Task: estimate the DFT (r2SCAN) result for the Ge–O complex (Ge_Zr–O_i) in monoclinic ZrO2 (charge +2, at a 3-fold site of O, C1 symmetry, local vibrational mode: the highest of 2, mainly a stretch of O-O) (remark: its lab check passed, but had no case like this).
Answer: isotope shift of the harmonic wavenumber (¹⁸O in place of ¹⁶O at both of the defect's O) -23.1 cm-1 and isotope shift of the harmonic wavenumber (¹⁸O in place of ¹⁶O at an O 1.47 Å from the defect's O) -25.6 cm-1

Task: estimate the r2SCAN on r2SCAN+rVV10 geometries result for a C atom (in C3CoNO4; bonded to O and Co, and to Ir of the surface) of reacted Co(CO)3(NO) (split into C2CoNO3 (on Ir) and CO (on Ir and O)) on Ir(111)-(2×2) with 0.25 ML of O in fcc sites (adsorbate coverage of 0.98 per nm²) (remark: other products may be lower).
Answer: Bader charge of C (ground state) 0.88 e, Bader charge of C (with the core hole, counting its charge) 0.21 e and adsorbate's gain of Bader electrons with the core hole (which overstates the charge transfer) 1.02

Task: estimate the RPBE + harmonic transition-state theory on rescaled rev-vdW-DF2 geometries and vibrations result for N diffusion into the Ru(10-11) surface (from the most stable adsorbed state of N to its most stable absorbed state at depth ≤ 2.15 Å, at 1.5 atoms/nm²) (remark: the same calculation in rev-vdW-DF2 missed its lab check).
Answer: log10 of the rate constant in s⁻¹ (200 °C) -11.1, log10 of the rate constant in s⁻¹ (300 °C) -6.9 and log10 of the rate constant in s⁻¹ (400 °C) -4.0

Q: What does r2SCAN ΔSCF give for the Cl–Sc complex (ClC–ScSi) in 4H-SiC (4H polytype, charge +2, on the C site with 4 Si at 1.89 Å and the Si site with 4 C at 1.88 to 1.89 Å, atom: Sc with 4 C at 2.06 to 2.33 Å, 1 Cl at 2.49 Å and 3 Si at 2.66 to 2.67 Å, part of the defect) (remark: such values missed their lab check, which had only other elements)?
A: The core-level Sc 2p binding-energy shift (relative to Sc on Si's site at charge -1) is 1.05 eV, the initial-state part of the Sc 2p shift (relative to Sc on Si's site at charge -1) is 1.09 eV and the final-state (screening) part of the Sc 2p shift (relative to Sc on Si's site at charge -1) is -0.04 eV.

Task: estimate the HISS result for interstitial fluorine in amorphous indium gallium zinc oxide (In:Ga:Zn = 3:2:1) (site where it relaxes to a fluoride ion in charge state -1, F coordinated to two In atoms at 2.16 and 2.26 Å, EF at the CBM, relative to ½F2) (remark: a learned potential made the glass; not checked against measurements; one site in one model).
Answer: formation energy (charge -1) -3.98 eV

Q: What does BEEF-vdW on rev-vdW-DF2 geometries give for an ordered monolayer of the phosphonic acid C18H39O3P (R-PO(OH)2 → RPO3H* + ½ H2, R = octadecyl) on bare (111)-oriented nickel surface (molecules packed at 4.81 per nm², 1 to a cell) (remark: not checked against measurements; uncertain by about 0.2 μB)?
A: The change in the ferromagnetic slab's spin moment on coating is 0.2 μB per molecule.

Q: What does RPBE//rev-vdW-DF2 give for Si3H8(a) → SiH3SiHSiH3(a) + H(a) on Si-terminated t-MoSi2(112) predosed to a coverage of 8.1 Cl atoms/nm² (cell cross-section 1.24 nm^2) (remark: the surface itself rearranges; the layer has a lower arrangement that the search missed; the layer rearranges into a higher form than its reference, and a lower one may exist; may include a further rebuilding of the surface; the reactant is unbound in this method, so this means little)?
A: The activation barrier from the adsorbed reactant is 2.55 eV.

Task: estimate the rev-vdW-DF2 result for the reaction Cu(CF3C(O)CC(CF3)O)(cod)* → Cu(cod)* + CF3C(O)CC(CF3)O* on Al/Cu-terminated θ-CuAl2(101) (cod: 1,5-cyclooctadiene) (remark: this method puts whole depositions too far uphill).
Answer: reaction energy (each species adsorbed separately) -0.87 eV

Q: What does rev-vdW-DF2 give for P [Cmce] (black-phosphorus-type structure, axes a < c < b, in shear on (010) along [101], other stresses relaxed) (remark: the same calculation in r2SCAN+rVV10 missed its lab check)?
A: The ideal shear strength (first peak of the true stress) is 0.76 GPa.

Task: estimate the transition-state theory on r2SCAN+rVV10 with PBEsol's prefactor result for a single Ni adatom at a close-packed step on vicinal Nb(110) (remark: this method missed its lab check on barriers; the slab's magnetism may be an artefact).
Answer: rate per path of hopping on the terrace (25 °C) 240000 s⁻¹, rate per path of hopping on the terrace (100 °C) 5.7e+06 s⁻¹, rate per path of hopping on the terrace (250 °C) 2.1e+08 s⁻¹ and rate per path of hopping on the terrace (400 °C) 1.6e+09 s⁻¹

Task: estimate the PBE0-D3(BJ)/SMD//B3LYP-D4 result for cleavage of the Si-O bond in Si(CH2OH)(OH)2-OSiH3 by aqueous OH⁻, a cluster model for low-k dielectrics and silane monolayers (explicit solvation by 3 further H2O, 1 mol dm⁻³ etchant, by an associative mechanism) (remark: this method missed its lab check).
Answer: Gibbs energy of the reactant complex relative to the separated reactants (25 °C) -21.2 kJ/mol, Gibbs energy of the first transition state relative to the separated reactants (Si-O forms and H transfer, 25 °C) 31.4 kJ/mol, Gibbs energy of the intermediate relative to the separated reactants (adduct, 25 °C) 3.6 kJ/mol, Gibbs energy of the second transition state relative to the separated reactants (Si-O breaks, 25 °C) 24.0 kJ/mol and Gibbs energy of the product complex relative to the separated reactants (25 °C) -17.0 kJ/mol

Q: What does DD-PBE0 on HSE06 geometries give for the Li–H complex (Li_Ga–H_i) in monoclinic Ga2O3 (charge +1, spin 1, on the Ga site with 4 O at a mean 1.84 Å, about Cs symmetry, nucleus: Ga with 4 O at 1.82 to 1.85 Å, 3.25 Å from the atom with the most spin) (remark: the isotropic part lacks core polarization)?
A: The isotropic ⁶⁹Ga hyperfine coupling a is -20.1 MHz and the axial ⁶⁹Ga hyperfine coupling b (A∥ = a + 2b) is 0.42 MHz.

Q: What does r2SCAN molecular dynamics give for one impact of a neutral 15 eV Ar atom on GaN(0001) with 0.75 ML Cl (three per four top-layer Ga atoms) (impinging along the normal 0.1 Å from the top atom (Cl), path 0.13 Å from Cl raised 2.1 Å above the top and 0.40 Å from Ga at the top, 0 K substrate) (remark: not checked against measurements; one trajectory, not a mean)?
A: The exit angle of the reflected Ar (from the normal) is 24 degrees and the scattering angle of the reflected Ar (from its incident direction) is 156 degrees.

Task: estimate the DFT (r2SCAN) result for Sb_Si at a Si dangling bond with two Si and one O back-bonds near the Si(001)/HfO2 interface (depth 0.6 Å in the Si, lower (001) face against HfO2, interface 2) (remark: one site in one model; not checked against measurements).
Answer: passivation reaction energy (negative if exothermic) exchanging atoms with rhombohedral Sb and Si (Fermi level at mid-gap of Si) 0.09 eV

Q: What does harmonic transition-state theory on rev-vdW-DF2 give for the reaction SiH4* → SiH3* + H* on Si-terminated IrSi(011) (axes b < a < c) precovered with 2.5 CH2CHCH2 per nm² (cell cross-section 1.57 nm^2) (remark: this method missed its lab check on clean surfaces' barriers)?
A: The log10 of the forward rate constant in s⁻¹ (200 °C) is 10.3, the log10 of the forward rate constant in s⁻¹ (300 °C) is 10.4, the log10 of the forward rate constant in s⁻¹ (400 °C) is 10.5 and the log10 of the backward rate constant in s⁻¹ (300 °C, per site at unit coverages) is -4.6.

Task: estimate the PBEsol on r2SCAN geometries result for Bi on N's site in HfN [Fm-3m] (rich limits set by the pure elements or spontaneous vacancies, ignoring other compounds) (remark: not checked against measurements).
Answer: solution energy (Hf-rich, Bi from bulk Bi) 8.85 eV and solution energy (N-rich, Bi from bulk Bi) 10.75 eV

Q: What does r2SCAN+rVV10 give for a 3-atom W cluster on bare IrO2(110) (remark: the thin slab distorts; this method missed its lab check; reactions weren't searched for, so a lower one may exist)?
A: The energy of a form that breaks surface bonds, relative to the lowest intact form is -4.65 eV.

Q: What does LAK on r2SCAN geometries give for an O atom (neighbours Ga at 1.83 Å (which has 4 O), Zn at 1.90 Å (3 O), Zn at 2.00 Å (5 O); 2.53 Å from the defect) at an O vacancy (charge +1; the missing O was bonded to 2 Ga and 1 Zn; nearest metals Zn at 1.4 Å, Ga at 2.1 Å, Ga at 2.5 Å, Ga at 2.7 Å and Ga at 3.3 Å) in amorphous oxide of Ga and Zn in the atomic ratio 1:2 (remark: not checked against measurements; a learned potential made the glass; this form is never the stable one in HSE06)?
A: The isotropic ¹⁷O hyperfine coupling is -71.0 MHz, the principal ¹⁷O hyperfine value (smallest in size) is -59.6 MHz, the principal ¹⁷O hyperfine value (middle in size) is -60.1 MHz and the principal ¹⁷O hyperfine value (largest in size) is -93.1 MHz.

Task: estimate the ωB97M-V//r2SCAN+rVV10 result for Si(OEt)4 adsorbed on fluorinated rutile TiO2(110), with 5.2 terminal F and 5.2 bridging F per nm² (adsorbed without dissociation, 0.87/nm²) (remark: not checked against measurements; depends on the slab's thickness; the surface is metastable, as it has a lower form; a bond of the surface opens).
Answer: adsorption energy (negative if bound) -1.79 eV

Task: estimate the LAK on r2SCAN geometries result for a Zn atom (bonded to 4 O; 3.94 Å from the defect) at an O vacancy holding one H (charge +1; as H on metal; the missing O was bonded to 1 Ga and 2 Zn; nearest metals Ga at 1.9 Å, Zn at 1.9 Å, Zn at 2.5 Å, Ga at 3.3 Å and Zn at 3.4 Å) in amorphous In-Ga-Zn oxide (In:Ga:Zn = 1:1:2) (remark: such values missed their lab check; a learned potential made the glass).
Answer: quadrupole coupling C_Q of ⁶⁷Zn -26.8 MHz

Task: estimate the DFT (r2SCAN) result for an In atom (bonded to 5 O; to 6 O without the defect; 2.37 Å from the defect) at an O vacancy (charge 0; the missing O was bonded to 3 In and 1 Ga; nearest metals In at 1.5 Å, In at 2.4 Å, Ga at 2.5 Å, In at 2.6 Å and In at 2.8 Å) in amorphous oxide of In and Ga in the atomic ratio 3:1 (remark: not checked against measurements; a learned potential made the glass; it may ionize in a larger cell; includes a lasting rearrangement of the glass; with the core hole its sign may differ).
Answer: initial-state In 1s binding-energy shift (relative to its element's mean in the defect-free film) 0.15 eV and initial-state In 1s binding-energy shift (relative to the same atom without the defect) 0.16 eV

Task: estimate the HSE06 on r2SCAN+rVV10 geometries result for a Pca2_1 Hf0.5Zr0.5O2 (010) slab in vacuum (6 cation layers) (pristine surfaces, applied biaxial strain -3%, c-axis polarization, Hf and Zr occupying alternate cation planes) (remark: not checked against measurements; it may have no barrier to the lower form; only metastable).
Answer: surface energy (mean of both faces, relative to the equally strained crystal) 1.80 J/m², energy relative to the bulk monoclinic (P21/c) phase without strain 616.4 meV per cation and magnitude of the difference between its faces' vacuum levels 0.03 eV

Task: estimate the ωB97X-D3(BJ) result for gaseous Co(CF3)(CO)4 (name: tetracarbonyl(trifluoromethyl)cobalt).
Answer: shortest Co-C distance (center to ligand) 1.827 Å, longest Co-C distance (center to ligand) 1.965 Å, smallest C-Co-C angle 87 degrees and largest C-Co-C angle 180 degrees

Task: estimate the r2SCAN on r2SCAN+rVV10 geometries result for a Cl atom (in Cl2HSi; bonded to Si) of reacted SiHCl3 (split into Cl2HSi (on Al and N) and Cl (on Al)) on bare AlN(10-10) (coverage 1.08 per nm²) (remark: other products may be lower).
Answer: Bader charge of Cl (ground state) -0.75 e, Bader charge of Cl (with the core hole, counting its charge) 0.01 e and adsorbate's gain of Bader electrons with the core hole (which overstates the charge transfer) 0.18

Q: What does DFT (r2SCAN) give for the Ca–vacancy complex (CaHf–VO) in monoclinic HfO2 (ground-state structure at each charge state q) (remark: not checked against measurements)?
A: The lowest principal value of the elastic dipole (positive if it expands the crystal) (charge 0) is 6.0 eV, the middle principal value of the elastic dipole (positive if it expands the crystal) (charge 0) is 7.2 eV and the highest principal value of the elastic dipole (positive if it expands the crystal) (charge 0) is 8.1 eV.

Task: estimate the rev-vdW-DF2 result for the band of the Si-O stretch of O bonded to Si and Zn (one mode per cell) at the reacting site after the step O-SiMe3* + ZnEt2 → O-ZnEt* + SiMe3Et (earlier: SiMe3(NMe2) binds at O-H and loses NMe2 as HNMe2) on (101)-oriented alpha-cristobalite SiO2 with 4.9 Q3 Si-OH surface sites per nm² (supercell cross-section 1.6 nm²) (remark: such values missed their lab check in r2SCAN+rVV10; the product may have lower forms).
Answer: harmonic wavenumber 1052 cm-1

Task: estimate the DFT (r2SCAN) result for an ordered alloy with Ca on 1 of 16 Cu sites in Cu [Fm-3m, No. 225] (charge-neutral Cu15Ca supercell (Im-3m) under uniaxial tensile stress along [110]).
Answer: transverse strain (perpendicular to the load and to [001], at 1% tensile strain) 0.1 %, transverse strain (perpendicular to the load and to [001], at 2.5% tensile strain) 0.4 %, transverse strain (perpendicular to the load and to [001], at 3.8% tensile strain) 0.6 %, transverse strain (perpendicular to the load and to [001], at 4.4% tensile strain) 0.8 %, transverse strain (perpendicular to the load and to [001], at 5% tensile strain) 0.9 % and transverse strain (perpendicular to the load and to [001], at 6.1% tensile strain) 1.2 %

Task: estimate the DD-RSH-CAM result for Au on a lattice site (AuSi) in Si (remark: unreliable, as a larger cell changes the relaxation energy greatly).
Answer: relaxation energy (electron capture at charge +1) 0.17 eV

Task: estimate the HSE06-D3(BJ)//r2SCAN+rVV10 result for the reaction O-H* + Ge(NMe2)4 → O-Ge(NMe2)3* + HNMe2 (first ligand exchange) on α-Al2O3(0001) bearing 15.3 bridging OH per nm² (hydroxylated) (slab area 1.37 nm² per cell) (remark: not checked against measurements).
Answer: adsorption energy before reaction (negative if bound) -1.15 eV, reaction energy (from the separated reactants to the separated products) -0.77 eV, reaction energy (from the separated reactants to the separated products, at the best site found) -0.85 eV, reaction energy (from the separated reactants to the adsorbed products, before desorption) -1.28 eV and desorption energy of the gaseous product 0.51 eV

Q: What does DFT (r2SCAN) give for Pd incorporated on the Si sublattice (PdSi) in WSi2 [I4/mmm, No. 139] (remark: not checked against measurements; may not be converged with the cell's size)?
A: The solution energy (against bulk Pd and bulk Si) is 1.93 eV.

Q: What does transition-state theory with Eckart tunneling on r2SCAN-D4//ωB97X-D3(BJ) give for the exchange reaction TaBr5(g) + GeH4(g) → TaHBr4(g) + GeH3Br(g) (remark: not checked against measurements)?
A: The log10 of the rate constant in cm³ molecule⁻¹ s⁻¹ (100 °C, high-pressure limit) is -25.5, the log10 of the rate constant in cm³ molecule⁻¹ s⁻¹ (200 °C, high-pressure limit) is -23.0, the log10 of the rate constant in cm³ molecule⁻¹ s⁻¹ (300 °C, high-pressure limit) is -21.2 and the log10 of the rate constant in cm³ molecule⁻¹ s⁻¹ (400 °C, high-pressure limit) is -20.0.

Q: What does PW6B95-D3(BJ)//ωB97X-D3(BJ) give for the Mo(NH2)Cl4···NH3 precursor complex on the gas-phase protolysis pathway to Mo(NH2)2Cl3 + HCl (doublet spin state) (remark: not checked against measurements)?
A: The enthalpy at 298 K relative to the separated reactants is -89.4 kJ/mol.